First-principles data

SnSi4CGe4 (I-4m2), point defect B_C, 1 in 5 / SOGGA (remark: doubtful: it includes the strain energy of another functional's geometry) / substitutional energy: -1.27 eV
6H-BaFeO3 (P63/mmc), Ca substituting for Ba (site 2 of 2), 1 in 6 / r2SCAN / substitutional energy: 0.51 eV
PtSeTe (C2/m), Ga substituting for Pt (next to 6 Se), 1 in 12 / MACE-MPA-0 (machine-learned potential) (remark: doubtful: it includes the strain energy of another functional's geometry) / substitutional energy: -0.02 eV
Sc4C3 (I-43d), point defect Bi_Sc, 1 in 16 / optPBE-vdW / substitutional energy: 4.19 eV
β-HgS (F-43m), point defect Na_Hg, 1 in 16 / PBEsol / substitutional energy: -0.67 eV
Cd3Hg4Te7 (Cm), point defect Sb_Hg (site 2 of 4), 1 in 8 / PBEsol (remark: doubtful) / substitutional energy: 1.56 eV
MoN (P6_3/mmc), point defect Pb_Mo (site 2 of 2), 1 in 16 / PBEsol / substitutional energy: 6.57 eV
SnSiGe2 (Pmc21), Sb substituting for Sn (site 1 of 2), 1 in 8 / LDA (remark: doubtful: it includes the strain energy of another functional's geometry) / substitutional energy: 0.50 eV
YRhH6 (R-3m), point defect Sr_Y, 1 in 8 / HSE06 (remark: doubtful: it includes the strain energy of another functional's geometry) / substitutional energy: 2.35 eV
In6P3AsSb2 (Pm), point defect Si_P (site 2 of 3), 1 in 6 / r2SCAN / substitutional energy: 1.44 eV
ordered Mg0.5Cd1.5SnO4 (Imm2), point defect Sb_Sn, 1 in 4 / MACE-MPA-0 (machine-learned potential) / substitutional energy: 0.74 eV
Co2AlSi2 (P-3m1), point defect Sb_Al, 1 in 6 / SCAN+rVV10 (remark: doubtful: it includes the strain energy of another functional's geometry) / substitutional energy: 2.54 eV